In experiments on Mn3O4 (I41/amd), the Curie-Weiss temperature is -564 K (hausmannite, approximate Curie-Weiss fit at high temperature). Calculations on manganese(II,III) oxide (Mn₃O₄) (space group I4₁/amd, tetragonal) (transition: Néel) with r2SCAN+U fit to orders yield a Curie–Weiss temperature Θ_CW from exchange parameters fitted to magnetic orderings of -231 K.

Calculations on Y2NiFeO6 (space group P21/c) with r2SCAN+U fit to orders yield a Curie–Weiss temperature Θ_CW from exchange parameters fitted to magnetic orderings of 349 K and a mean-field T_C from exchange constants fitted to the energies of magnetic configurations of 456 K.

With r2SCAN+U fit to orders, we obtain for Sc3VO6 (space group R-3) a Curie–Weiss temperature Θ_CW from exchange parameters fitted to magnetic orderings of 2 K and a mean-field T_C from exchange constants fitted to the energies of magnetic configurations of 2.0 K.